Simulation summary

HSE06 + spin-orbit coupling run on Cu₂Ga₂Te₃Se (space group No. 5), holes finished: maximum PF/τ at 300 K = 5.2 ×10¹⁰ W/(m K² s), maximum PF/τ at 600 K = 18 ×10¹⁰ W/(m K² s), maximum PF/τ at 900 K = 38 ×10¹⁰ W/(m K² s)
DFT-r2SCAN run on PtIn₆Ga₂O₈ (space group No. 225) finished: ion-clamped dielectric constant = 6.63, ionic dielectric constant = 8.01, index of refraction = 2.58, birefringence Δn = 0.000, reflectivity below the band gap = 0.194, clamped-ion polarisability = 39.3 Å³ per formula unit
r2SCAN + spin-orbit coupling run on antifluorite K2PtCl6 (space group Fm-3m), holes finished: 900 K Seebeck coefficient when doped to 1e+18 carriers per cubic centimeter = 796 μV K⁻¹, 900 K Seebeck coefficient when doped to 1e+19 carriers per cubic centimeter = 598 μV K⁻¹, 900 K Seebeck coefficient when doped to 1e+20 carriers per cubic centimeter = 399 μV K⁻¹, 900 K Seebeck coefficient when doped to 1e+21 carriers per cubic centimeter = 198 μV K⁻¹
DFT-r2SCAN run on Li₄TaNb₃O₁₂ (space group No. 146) (remark: signs depend on the cell's orientation) finished: second-order nonlinear coefficient d33 = -21.2 pm/V, second-order nonlinear coefficient d31 = -5.60 pm/V, second-order nonlinear coefficient d22 = 0.43 pm/V, second-order nonlinear coefficient d11 = -0.22 pm/V